crystal, symmetry, theory, result
HgZr4S8, R-3m, r²SCAN+rVV10, ab-plane effective electron mass 0.64 m_0; electron effective mass along c 7.8 m_0
tetragonal Ca4SnTe5, "I4/mmm, #139", r²SCAN+rVV10, ab-plane effective electron mass 0.13 m_0
tetragonal PmSm4N5, "I4, #79", r2SCAN meta-GGA, ab-plane effective electron mass 0.11 m_0; electron effective mass along c 0.55 m_0
triclinic KUH2Cl8, "P-1, #2", r²SCAN+rVV10, conduction-band effective mass at 3° from the c axis 5.5 m_0
C9H16O5S, P21, r²SCAN+rVV10, electron effective mass at 5° from the normal to the bc plane 1.5 m_0; effective electron mass in the b direction 1.6 m_0; conduction-band effective mass at 5° from the c axis 3.8 m_0
tetragonal Sr3Sc2O6, "I4/mmm, #139", r2SCAN meta-GGA, ab-plane effective electron mass 0.89 m_0
CsYVBr6, P312, r²SCAN+U+rVV10, ab-plane effective electron mass 6.0 m_0; electron effective mass along c 16 m_0
tetragonal Fr5CuO2Te, "P4/mmm, #123", r²SCAN+rVV10, ab-plane effective electron mass 0.50 m_0; electron effective mass along c 0.36 m_0
trigonal RbK2HoV2O8, "P-3m1, #164", r2SCAN meta-GGA, ab-plane effective electron mass 1.4 m_0; electron effective mass along c 3.5 m_0
monoclinic KY2NbO6, "C2/m, #12", r2SCAN meta-GGA, effective electron mass in the b direction 2.1 m_0; electron effective mass in a direction tilted 4 degrees from the perpendicular to the ab plane 15 m_0; electron effective mass me* at 4° from a 34 m_0
CaYMo2O6, Pm, r²SCAN+U, electron effective mass along c 1.9 m_0; electron m* (∥ a) 39 m_0
monoclinic SrSnO3, "P21/c, #14", r2SCAN meta-GGA, electron effective mass along an axis tilted 7 degrees from [10−1] 0.38 m_0; me* perpendicular to that axis 0.35 m_0
KIn5Br6, C2/m, r²SCAN+rVV10, electron effective mass along an axis tilted 12 degrees from [10−1] 0.36 m_0; effective electron mass in the b direction 0.38 m_0; electron effective mass along an axis tilted 12 degrees from [101] 0.40 m_0
orthorhombic GdLu7O12, "I212121, #24", r2SCAN meta-GGA, electron m* (∥ a) 0.48 m_0; electron effective mass along c 0.49 m_0; effective electron mass in the b direction 0.50 m_0
orthorhombic NaCrHfO4, "Imma, #74", r²SCAN+U, effective electron mass in the b direction 2.0 m_0; electron m* (∥ a) 2.1 m_0; electron effective mass along c 2.2 m_0
monoclinic C10H14CuO4, "P21/c, #14", r²SCAN+rVV10, effective electron mass in the b direction 31 m_0
trigonal Hf2Se3S, "P-3m1, #164", r²SCAN+rVV10, ab-plane effective electron mass 0.49 m_0; electron effective mass along c 1.5 m_0
monoclinic Ca2Cu2US5, "C2/m, #12", r2SCAN meta-GGA, electron effective mass in a direction tilted 8 degrees from the perpendicular to the ab plane 2.5 m_0; electron effective mass me* at 8° from a 4.6 m_0; effective electron mass in the b direction 5.1 m_0
orthorhombic Cu2O(SeO3)2, "Pba2, #32", r²SCAN+rVV10, effective electron mass in the b direction 0.90 m_0; electron m* (∥ a) 1.4 m_0; electron effective mass along c 6.6 m_0
Ba2OS, Pmn21, r²SCAN+rVV10, electron m* (∥ a) 0.33 m_0; effective electron mass in the b direction 0.44 m_0; electron effective mass along c 1.3 m_0
monoclinic Li2Ag2HgF6, "C2/m, #12", r2SCAN meta-GGA, electron effective mass along an axis tilted 5 degrees from [101] 0.49 m_0; effective electron mass in the b direction 0.51 m_0; electron effective mass along an axis tilted 12 degrees from [10−1] 0.61 m_0
trigonal AgAs2Br, "P3m1, #156", r²SCAN+rVV10, ab-plane effective electron mass 0.25 m_0; electron effective mass along c 0.28 m_0
triclinic MoNF3, "P-1, #2", r²SCAN+rVV10, electron effective mass along an axis tilted 8 degrees from [110] 28 m_0
trigonal NaAcOsO6, "P312, #149", r2SCAN meta-GGA, ab-plane effective electron mass 1.5 m_0; electron effective mass along c 0.82 m_0
KUOS2, P21/m, r²SCAN+rVV10, effective electron mass in the b direction 11 m_0
monoclinic K2CdUS4, "P2/m, #10", r²SCAN+rVV10, effective electron mass in the b direction 3.1 m_0; electron effective mass along an axis tilted 2 degrees from [10−1] 4.4 m_0; electron effective mass along an axis tilted 9 degrees from [101] 12 m_0
trigonal BaZn3(BO3)2F2, "P-3, #147", r2SCAN meta-GGA, ab-plane effective electron mass 0.44 m_0; electron effective mass along c 0.51 m_0
InSb3F18, P-3c1, r²SCAN+rVV10, ab-plane effective electron mass 0.83 m_0; electron effective mass along c 0.65 m_0
monoclinic C9H3N3, "C2/c, #15", r²SCAN+rVV10, effective electron mass in the b direction 1.8 m_0; conduction-band effective mass at 5° from the c axis 2.2 m_0; electron effective mass at 5° from the normal to the bc plane 8.2 m_0
Rb2Zn3GeP4, C222, r2SCAN meta-GGA, electron m* (∥ a) 0.19 m_0; electron effective mass along c 0.19 m_0; effective electron mass in the b direction 3.8 m_0
monoclinic RbCoInF6, "C2/c, #15", r²SCAN+U, electron effective mass at 4° from the normal to the bc plane 0.57 m_0; conduction-band effective mass at 4° from the c axis 0.64 m_0; effective electron mass in the b direction 0.65 m_0
tetragonal BiCmV2O8, "I-4m2, #119", r2SCAN meta-GGA, ab-plane effective electron mass 1.8 m_0; electron effective mass along c 1.3 m_0